Calculated properties

* bare Mo(110) slab, O atom (in C5H13O2Si; bonded to C and Si, and to 2 Mo of the surface) of reacted Si(nPr)(OMe)3 (split into C5H13O2Si (on Mo) and CH3O (on Mo)), adsorption density 0.65 nm⁻²: r2SCAN on r2SCAN+rVV10 geometries (remark: other products may be lower) ground-state partial charge on O from Bader analysis -1.38 e, net Bader charge of the core-ionized oxygen atom, core-hole charge included -0.85 e, ΔN_Bader of the adsorbate (core-hole state minus ground state, overestimates charge transfer) 0.55
* 2×1 reconstruction of the Si0.5Ge0.5 (100) surface terminated with one hydrogen per dimerized atom, reaction Ge2H6 → GeH3* + GeH3* (opening one of the surface's Si-Ge bonds), A = 1.22 nm², P = 10 Pa: transition-state theory on optB88-vdW//r2SCAN+rVV10 (remark: r2SCAN+rVV10 missed its lab check on sticking probabilities; a lower path may exist; one random arrangement of the alloy; the product can fall back, so it assumes a further step that takes 1 s; with estimated vibrations) log10 of net reaction events per site per second at 150 °C, disregarding competing reactions -25.6, log10 of net reaction events per site per second at 250 °C, disregarding competing reactions -23.1, log10 of net reaction events per site per second at 350 °C, disregarding competing reactions -21.4, log10 of net reaction events per site per second at 450 °C, disregarding competing reactions -20.2
* indium bismuthide (InBi) (P4/nmm), r2SCAN-optimized geometry: r2SCAN meta-GGA (remark: without dispersion, so weakly bound layers or chains may lie too far apart) (ρ₀λ)_a, constant mean free path 31.5 ×10⁻¹⁶ Ω m², resistivity–mean free path product for transport along c, constant-λ approximation 43.9 ×10⁻¹⁶ Ω m², product of bulk resistivity and electron mean free path ρ0λ (constant λ, conductivity averaged over directions) 34.8 ×10⁻¹⁶ Ω m²
* gaseous H2Se, name: hydrogen selenide: binary-encounter-Bethe (BEB) theory on Hartree-Fock orbitals with an ωB97M-V threshold (remark: not checked against measurements) Maxwell-averaged electron ionisation rate coefficient ⟨σv⟩ at Te = 2 eV 2.3e-16 m³/s, Maxwell-averaged electron ionisation rate coefficient ⟨σv⟩ at Te = 3 eV 1.6e-15 m³/s, Maxwell-averaged electron ionisation rate coefficient ⟨σv⟩ at Te = 5 eV 9.5e-15 m³/s, Maxwell-averaged electron ionisation rate coefficient ⟨σv⟩ at Te = 10 eV 4.3e-14 m³/s
* gaseous MgCl, name: magnesium monochloride: binary-encounter-Bethe (BEB) theory on Hartree-Fock orbitals with an ωB97M-V threshold (remark: not checked against measurements) total electron-impact ionization cross section at 8 eV 0.0825 Å², total electron-impact ionization cross section at 10 eV 0.609 Å², total electron-impact ionization cross section at 12 eV 1.14 Å², total electron-impact ionization cross section at 15 eV 2.49 Å², total electron-impact ionization cross section at 20 eV 4.23 Å², total electron-impact ionization cross section at 30 eV 5.94 Å²
* tungstenite (tungsten disulfide) (P6_3/mmc), Ni interstitial (Ni(i)): G₀W₀@r2SCAN + r2SCAN+rVV10 relaxation energies (remark: a lower state may be missing; less sure for a partly filled d or f shell; not converged with the cell's size; not checked against measurements) donor level (+1/0) above Ev 0.03 eV
* CH2C(O)CHC(CH2)O on the (111) surface of platinum: rev-vdW-DF2 minimum adsorbate–surface C–Pt distance 2.12 angstrom, minimum adsorbate–surface O–Pt distance 2.16 angstrom, largest C-C bond length inside the adsorbate 1.48 angstrom, maximum C-O bond length within the adsorbate 1.30 angstrom
* amorphous GaZnO_x (Ga/Zn = 1/5), O atom (bonded to 4 Zn at 1.95 to 2.06 Å), defect-free, melt-quenched sample 2: HSE06 on r2SCAN geometries (remark: such values missed their lab check; a learned potential made the glass) C_Q(¹⁷O) 1.58 MHz
* (110) facet of MgF2, reaction Mg(CO)* + 2 F* → Mg vacancy + MgF2(CO)(g) at a top Mg atom (originally bonded to 5 F), 1.58 nm² surface cell: rev-vdW-DF2//r2SCAN+rVV10 (remark: not checked against measurements) energy cost of releasing the etch product from the surface into the gas phase 5.49 eV
* wurtzite GaN (P63mc), Li on Ga's site, charge -1, spin 1/2, about C3v symmetry, nucleus: Ga with 4 N at 1.93 to 1.96 Å, 1.94 Å from the atom with the most spin, mean of 3 alike: PBEsol on HSE06 geometries ⁶⁹Ga quadrupolar coupling constant CQ 13.8 MHz, integrated spin magnetization in the atom's Voronoi volume -0.002 electrons
* the reaction CH2CH* → C2H2* + H* on Si-terminated NiSi2(111): rev-vdW-DF2 (remark: this method missed its lab check) activation energy (Ea) relative to the adsorbed reactant state 1.38 eV
* amorphous indium gallium zinc oxide with an atomic ratio of In:Ga:Zn = 5:1:6, O atom (of a hydroxyl; neighbours Zn at 2.10 Å (which has 4 O), In at 2.25 Å (6 O), In at 2.32 Å (6 O); H at 0.973 Å; 0.97 Å from the defect) at interstitial H (charge +1; as a hydroxyl; nearest metals Zn at 2.3 Å, Zn at 2.5 Å, In at 2.5 Å, In at 2.7 Å and In at 2.9 Å), broadened by 1 eV, energy scale aligned to the experimental peak of ZnO: r2SCAN with half a core hole (remark: not checked against measurements; a learned potential made the glass) O K-edge absorption cross section at the 1st of 2 peaks 1.15 Mb, σ_abs at O K-edge peak 2 of 2 1.41 Mb